Simulation summary

Compound, System, Method, Remark, Result
"one Sc atom on free-standing monolayer 1H-NbS2 with two S vacancies, one in each face and as close as they can be", -, r²SCAN+rVV10 on rev-vdW-DF2 geometries, "not checked against measurements; a trap on the path costs more to leave; noisy, as this method makes the sheet falsely magnetic", energy barrier for passing through the monolayer from the landing site 1.75 eV
"one Co atom on free-standing monolayer h-BN with a single B vacancy, at 2% biaxial tension", -, RPBE on r²SCAN+rVV10 geometries, not checked against measurements; leaving the opening costs more, energy barrier for passing through the monolayer from the landing site 0.55 eV
"one Sb atom on a free-standing 1H-MoSe2 monolayer with an Se tetravacancy, two adjacent sites vacant in both the top and bottom faces", -, RPBE on r²SCAN+rVV10 geometries, not checked against measurements; leaving the opening costs more, energy barrier for passing through the monolayer from the landing site 1.77 eV
single Si atom on a freestanding h-BN monolayer with one N vacancy, "the relaxed defect's two sides differ, and one is called the upper", HSE06-D3(BJ) on r²SCAN+rVV10 geometries, "r2SCAN+rVV10 missed the one such barrier measured; only between two bound sites, not for getting free; leaving the opening costs more; partly strain, at r2SCAN+rVV10's lattice constant", barrier to pass through the sheet from where it lands (from above) 2.66 eV; barrier to pass through the sheet from where it lands (from below) 2.66 eV
one W atom on free-standing monolayer 1H-MoS2 with two neighbouring S vacancies in the upper face, -, RPBE on r²SCAN+rVV10 geometries, "not checked against measurements; from below, a trap on the path costs more to leave; assumes that the spin changes freely; leaving the opening costs more", "penetration barrier from above, relative to the landing site 2.89 eV; ΔE‡ for upward passage through the sheet, relative to the landing site on the lower face 0.02 eV"
"one Ag atom on free-standing pristine graphene, at 2% biaxial tension", -, RPBE on r²SCAN+rVV10 geometries, not checked against measurements, energy barrier for passing through the monolayer from the landing site 10.99 eV
one In atom on free-standing monolayer 1H-MoSe2 with a vacancy of one Mo and all its six Se neighbours, -, r²SCAN+rVV10, "not checked against measurements; the empty opening is metastable; the atom falls into the opening, which then holds it; a hop in from further out wasn't calculated; leaving the opening costs more", energy barrier for passing through the monolayer from the landing site 0.00 eV
"single Mn adatom on freestanding graphene with a divacancy passivated by 4 H atoms, one per edge atom", -, HSE06+rVV10 on r²SCAN+rVV10 geometries, not checked against measurements; a trap on the path costs more to leave; assumes that the spin changes freely, energy barrier for passing through the monolayer from the landing site 0.85 eV
single Sc atom on freestanding pristine monolayer TiS2 in the 1T phase, -, HSE06+rVV10 on r²SCAN+rVV10 geometries, not checked against measurements, energy barrier for passing through the monolayer from the landing site 2.46 eV
single Cr atom on freestanding pristine monolayer 1H-MoS2, -, r²SCAN+rVV10, not checked against measurements; assumes that the spin changes freely, energy barrier for passing through the monolayer from the landing site 3.08 eV
"isolated Au atom on defective free-standing ML 1T-PtSe2 (one V_Se, upper Se sublayer)", -, RPBE on r²SCAN+rVV10 geometries, "not checked against measurements; from below, a trap on the path costs more to leave", "penetration barrier from above, relative to the landing site 2.38 eV; ΔE‡ for upward passage through the sheet, relative to the landing site on the lower face 1.04 eV"
one Pd atom on a substrate-free 1H-MoSe2 single layer with an isolated Se vacancy in the upper atomic plane of Se, -, HSE06+rVV10 on r²SCAN+rVV10 geometries, not checked against measurements, "penetration barrier from above, relative to the landing site 4.75 eV; ΔE‡ for upward passage through the sheet, relative to the landing site on the lower face 2.56 eV"
one Sn atom on free-standing monolayer 1H-MoS2 with Nb in place of one Mo, -, r²SCAN+rVV10, not checked against measurements, energy barrier for passing through the monolayer from the landing site 6.74 eV
single Al atom on freestanding pristine monolayer PtS2 in the 1T phase, -, rev-vdW-DF2 on r²SCAN+rVV10 geometries, not checked against measurements; a trap on the path costs more to leave, energy barrier for passing through the monolayer from the landing site 0.04 eV
one K atom on free-standing pristine monolayer 1T-PtSe2, -, rev-vdW-DF2 on r²SCAN+rVV10 geometries, not checked against measurements; may not be converged, energy barrier for passing through the monolayer from the landing site 4.42 eV
single Pt atom on free-standing monolayer 1H-WSe2 with a single W vacancy, -, HSE06+rVV10 on r²SCAN+rVV10 geometries, not checked against measurements; leaving the opening costs more, "penetration barrier from above, relative to the landing site 0.15 eV; ΔE‡ for upward passage through the sheet, relative to the landing site on the lower face 0.15 eV"